Computed values

AgCu3Al2 (P3m1); EAM (force field); elastic stiffness c44 28.39 GPa; Poisson's ratio (Voigt–Reuss–Hill average) 0.373; speed of sound (longitudinal, polycrystalline) 4.720 km/s; isotropic aggregate VS 2.124 km/s; Debye characteristic temperature from elastic data 292.2 K
Hf6NO (P-31c); MACE-MPA-0 (machine-learned potential); elastic stiffness c44 72.31 GPa; Poisson's ratio (Voigt–Reuss–Hill average) 0.311
CoTeS2 (R-3m); MACE-MPA-0 (machine-learned potential); elastic stiffness c44 1.60 GPa; Poisson's ratio (Voigt–Reuss–Hill average) 0.423
Sr2Zn6In (P-3m1); SevenNet-l3i5 (machine-learned potential); elastic stiffness c44 17.12 GPa; Poisson's ratio (Voigt–Reuss–Hill average) 0.382; speed of sound (longitudinal, polycrystalline) 3.063 km/s; isotropic aggregate VS 1.338 km/s; Debye characteristic temperature from elastic data 160.5 K
TaNb6 (I4/mmm); SevenNet-0 (machine-learned potential); elastic stiffness c44 0.43 GPa; Poisson's ratio (Voigt–Reuss–Hill average) 0.483; speed of sound (longitudinal, polycrystalline) 4.413 km/s; isotropic aggregate VS 0.791 km/s; Debye characteristic temperature from elastic data 102.2 K
Ca4PdAg (P4/mcc); SevenNet-0 (machine-learned potential); elastic stiffness c44 7.59 GPa; Poisson's ratio (Voigt–Reuss–Hill average) 0.339; speed of sound (longitudinal, polycrystalline) 3.451 km/s; isotropic aggregate VS 1.702 km/s; Debye characteristic temperature from elastic data 183.0 K
Mg2LaZn2Sn2 (R-3m); MACE-MPA-0 (machine-learned potential); elastic stiffness c44 20.83 GPa; Poisson's ratio (Voigt–Reuss–Hill average) 0.403; speed of sound (longitudinal, polycrystalline) 3.389 km/s; isotropic aggregate VS 1.368 km/s; Debye characteristic temperature from elastic data 162.1 K
Nb8In (I4/mmm); PET-OMAD-S (machine-learned potential); elastic stiffness c44 26.42 GPa; Poisson's ratio (Voigt–Reuss–Hill average) 0.417; speed of sound (longitudinal, polycrystalline) 4.471 km/s; isotropic aggregate VS 1.687 km/s; Debye characteristic temperature from elastic data 217.4 K